At the r2SCAN meta-GGA level, tetragonal MgAl₄Sb₅ in I4̄ shows a mean energy of a set of vacancies of 0.88 eV. At the r2SCAN meta-GGA level, TmLu3Al8 in Pmmm shows a mean energy of a set of vacancies of 1.66 eV. According to r2SCAN meta-GGA, NbMo3Co4Si4 in C2 has a mean energy of a set of vacancies of 1.95 eV. According to r2SCAN meta-GGA, orthorhombic Zr₃Ge₅ in Cmcm has a mean energy of a set of vacancies of 0.93 eV. At the r2SCAN meta-GGA level, orthorhombic Zr₃TiWMnGe₃ in Immm shows a mean energy of a set of vacancies of 2.50 eV. At the r2SCAN meta-GGA level, rhombohedral MnFe₆Co in R3̄m shows a mean energy of a set of vacancies of 1.62 eV. According to r2SCAN meta-GGA, orthorhombic CaRhAl in Pnma has a mean energy of a set of vacancies of 1.50 eV. At the r2SCAN meta-GGA level, orthorhombic Zr₅ZnSn₃ in Cmcm shows a mean energy of a set of vacancies of 1.15 eV.